Compound & Case & Functional & Remark & Result \\
\hline
Si$_{3}$Ge (P-4m2) doped with indium to 1.9×10²⁰ cm⁻³ (1.56% of the germanium sites) & neutral dopants arranged periodically in an ordered alloy, fixed undoped r2SCAN cell, without spin-orbit interaction & r²SCAN & not checked against measurements & no. of itinerant holes per dopant atom 1 \\
Si$_{3}$Ge (P-4m2) doped with aluminum to 2.5×10²⁰ cm⁻³ (0.694% of the silicon sites) & ordered alloy, periodic array of neutral dopants, site beside 2 Si and 2 Ge, at the undoped r2SCAN lattice, site symmetry mm2, no spin-orbit coupling & TASK on r2SCAN geometries & not checked against measurements; another form is close in energy, and other methods may prefer it & no. of itinerant holes per dopant atom 1 \\
In-doped Si (Fd-3m, 7.7×10²⁰ cm⁻³, 1.56 at.% substitutional In) & neutral dopants in a periodic supercell, undoped r2SCAN lattice parameters, without SOC & HSE06 on r2SCAN geometries & not checked against measurements & no. of itinerant holes per dopant atom 1; calculated band gap E$_{g}$ of the undoped host 1.142 eV \\
Ga-doped SiGe (F-43m, 8.7×10²⁰ cm⁻³, 3.7% of Si sites substituted) & neutral dopants arranged periodically in an ordered alloy, fixed undoped r2SCAN cell, without spin-orbit interaction & TASK on r2SCAN geometries & not checked against measurements & no. of itinerant holes per dopant atom 1 \\
B-doped SiGe (F-43m, 7.3×10²⁰ cm⁻³, 3.12% of Ge sites substituted) & neutral dopants arranged periodically in an ordered alloy, fixed undoped r2SCAN cell, without spin-orbit interaction & HSE06 on r2SCAN geometries & not checked against measurements & no. of itinerant holes per dopant atom 1; calculated band gap E$_{g}$ of the undoped host 1.091 eV \\
Si-doped GaAs (F-43m, 3.4×10²⁰ cm⁻³, 1.56% of As sites substituted) & neutral dopants in a periodic supercell, undoped r2SCAN lattice parameters, without SOC & LAK on r2SCAN geometries & not checked against measurements & no. of itinerant holes per dopant atom 1 \\
InAs (F-43m) with C on 3.7% of the As sites (6.6×10²⁰ cm⁻³) & periodic array of neutral dopants, at the undoped r2SCAN+rVV10 lattice, no spin-orbit coupling & r²SCAN & not checked against measurements & no. of itinerant holes per dopant atom 1 \\
Si3Ge (P-4m2) with B on 2.08% of the Si sites (7.5×10²⁰ cm⁻³) & ordered alloy, periodic array of neutral dopants, site beside 4 Si, at the undoped r2SCAN lattice, site symmetry -42m, no spin-orbit coupling & LAK on r2SCAN geometries & not checked against measurements; another form is close in energy, and other methods may prefer it & no. of itinerant holes per dopant atom 1 \\
Mg-doped GaAs (F-43m, 8.1×10²⁰ cm⁻³, 3.7% of Ga sites substituted) & neutral dopants in a periodic supercell, undoped r2SCAN lattice parameters, without SOC & TASK on r2SCAN geometries & not checked against measurements & no. of itinerant holes per dopant atom 1 \\
SiGe (F-43m) with In on 6.25% of the Ge sites (1.5×10²¹ cm⁻³) & ordered alloy, periodic array of neutral dopants, at the undoped r2SCAN lattice, no spin-orbit coupling & r²SCAN & not checked against measurements & no. of itinerant holes per dopant atom 1 \\
Si-doped InAs (F-43m, 5.6×10²⁰ cm⁻³, 3.12% of As sites substituted) & periodically arranged neutral impurities, cell dimensions from r2SCAN+rVV10 for the undoped crystal, no spin-orbit interaction & r²SCAN & not checked against measurements & no. of itinerant holes per dopant atom 1 \\
Al-doped SiGe (F-43m, 8.7×10²⁰ cm⁻³, 3.7% of Ge sites substituted) & neutral dopants arranged periodically in an ordered alloy, fixed undoped r2SCAN cell, without spin-orbit interaction & HSE06 on r2SCAN geometries & not checked against measurements & no. of itinerant holes per dopant atom 1; calculated band gap E$_{g}$ of the undoped host 1.100 eV \\
Mg-doped InAs (F-43m, 6.6×10²⁰ cm⁻³, 3.7% of In sites substituted) & periodically arranged neutral impurities, cell dimensions from r2SCAN+rVV10 for the undoped crystal, no spin-orbit interaction & r²SCAN & not checked against measurements & no. of itinerant holes per dopant atom 1 \\
Al-substituted 3C-SiC (F-43m, 0.926% of the Si sublattice, dopant concentration 4.5×10²⁰ cm⁻³) & neutral dopants in a periodic supercell, undoped r2SCAN lattice parameters, without SOC & r²SCAN & not checked against measurements & no. of itinerant holes per dopant atom 1 \\
Si$_{3}$Ge (P-4m2) doped with aluminum to 3.8×10²⁰ cm⁻³ (1.04% of the silicon sites) & ordered alloy, periodic array of neutral dopants, site beside 2 Si and 2 Ge, at the undoped r2SCAN lattice, site symmetry mm2, no spin-orbit coupling & LAK on r2SCAN geometries & not checked against measurements; another form is close in energy, and other methods may prefer it & no. of itinerant holes per dopant atom 1 \\
Si$_{3}$Ge (space group P-4m2) with 12.5% of the Ge atoms replaced by Ga (1.5×10²¹ cm⁻³) & neutral dopants arranged periodically in an ordered alloy, fixed undoped r2SCAN cell, without spin-orbit interaction & LAK on r2SCAN geometries & not checked against measurements & no. of itinerant holes per dopant atom 1 \\
GaN (hexagonal, P63mc) with 2.78% Be occupancy on the Ga site (1.2×10²¹ cm⁻³) & neutral dopants in a periodic supercell, undoped r2SCAN lattice parameters, without SOC & TASK on r2SCAN geometries & not checked against measurements & no. of itinerant holes per dopant atom 1 \\
Ge (Fd-3m) with Al on 1.56% of the Ge sites (6.8×10²⁰ cm⁻³) & periodic array of neutral dopants, at the undoped r2SCAN lattice, no spin-orbit coupling, conduction band edge taken at L & TASK on r2SCAN geometries & not checked against measurements & no. of itinerant holes per dopant atom 1 \\
B-doped Ge (Fd-3m, 3.4×10²⁰ cm⁻³, 0.781 at.% substitutional B) & periodic neutral impurities, r2SCAN lattice of the undoped host, spin-orbit coupling neglected, conduction band minimum taken at the L point & TASK on r2SCAN geometries & not checked against measurements & no. of itinerant holes per dopant atom 1 \\
B-doped Si (Fd-3m, 2.3×10²⁰ cm⁻³, 0.463 at.% substitutional B) & neutral dopants in a periodic supercell, undoped r2SCAN lattice parameters, without SOC & r²SCAN & not checked against measurements & no. of itinerant holes per dopant atom 1 \\
Ge-doped InAs (F-43m, 5.6×10²⁰ cm⁻³, 3.12% of As sites substituted) & periodically arranged neutral impurities, cell dimensions from r2SCAN+rVV10 for the undoped crystal, no spin-orbit interaction & LAK on r2SCAN geometries & not checked against measurements & no. of itinerant holes per dopant atom 1 \\
Mg-doped GaAs (F-43m, 6.25% of Ga sites substituted, 1.4×10²¹ cm⁻³) & neutral dopants in a periodic supercell, undoped r2SCAN lattice parameters, without SOC & r²SCAN & not checked against measurements & no. of itinerant holes per dopant atom 1 \\
In-doped Si (Fd-3m, 9.2×10²⁰ cm⁻³, 1.85 at.% substitutional In) & neutral dopants in a periodic supercell, undoped r2SCAN lattice parameters, without SOC & TASK on r2SCAN geometries & not checked against measurements; one dopant per cell can't show mixed charge states & no. of itinerant holes per dopant atom 1 \\
Cd-doped InAs (F-43m, 6.6×10²⁰ cm⁻³, 3.7% of In sites substituted) & periodically arranged neutral impurities, cell dimensions from r2SCAN+rVV10 for the undoped crystal, no spin-orbit interaction & LAK on r2SCAN geometries & not checked against measurements & no. of itinerant holes per dopant atom 1 \\
Cd-doped InP (F-43m, 6.25% of In sites substituted, 1.2×10²¹ cm⁻³) & periodically arranged neutral impurities, cell dimensions from r2SCAN+rVV10 for the undoped crystal, no spin-orbit interaction & TASK on r2SCAN geometries & not checked against measurements & no. of itinerant holes per dopant atom 1 \\
In-doped SiGe (F-43m, 8.7×10²⁰ cm⁻³, 3.7% of Si sites substituted) & neutral dopants arranged periodically in an ordered alloy, fixed undoped r2SCAN cell, without spin-orbit interaction & HSE06 on r2SCAN geometries & not checked against measurements & no. of itinerant holes per dopant atom 1; calculated band gap E$_{g}$ of the undoped host 1.100 eV \\
In-doped SiGe (F-43m, 3.7×10²⁰ cm⁻³, 1.56% of Si sites substituted) & neutral dopants arranged periodically in an ordered alloy, fixed undoped r2SCAN cell, without spin-orbit interaction & LAK on r2SCAN geometries & not checked against measurements & no. of itinerant holes per dopant atom 1 \\
P6_3mc GaN with a substitutional Be_Ga concentration of 6.1×10²⁰ cm⁻³ (1.39% of Ga sites) & neutral dopants in a periodic supercell, undoped r2SCAN lattice parameters, without SOC & TASK on r2SCAN geometries & not checked against measurements & no. of itinerant holes per dopant atom 1 \\
P6_3mc GaN with a substitutional Zn_Ga concentration of 6.1×10²⁰ cm⁻³ (1.39% of Ga sites) & neutral dopants in a periodic supercell, undoped r2SCAN lattice parameters, without SOC & TASK on r2SCAN geometries & not checked against measurements & no. of itinerant holes per dopant atom 1 \\
SiGe (F-43m) with In on 3.7% of the Ge sites (8.7×10²⁰ cm⁻³) & ordered alloy, periodic array of neutral dopants, at the undoped r2SCAN lattice, no spin-orbit coupling & HSE06 on r2SCAN geometries & not checked against measurements & no. of itinerant holes per dopant atom 1; calculated band gap E$_{g}$ of the undoped host 1.100 eV \\
2H-WS2 (P63/mmc) with P on 6.25% of the S sites (2.3×10²¹ cm⁻³) & bulk layered crystal, periodic array of neutral dopants, at the undoped r2SCAN+rVV10 lattice, no spin-orbit coupling & LAK on r2SCAN+rVV10 geometries & not checked against measurements & no. of itinerant holes per dopant atom 1 \\
SiC (polytype 4H, P63mc) with 3.8×10²⁰ cm⁻³ of Al impurities at 0.781% occupancy of the Si sublattice & charge-neutral periodic doping, hexagonal site bonded to 4 carbon atoms, cell fixed to the undoped r2SCAN lattice, dopant site symmetry 3m, no spin-orbit interaction & TASK on r2SCAN geometries & not checked against measurements; another form is close in energy, and other methods may prefer it & no. of itinerant holes per dopant atom 1 \\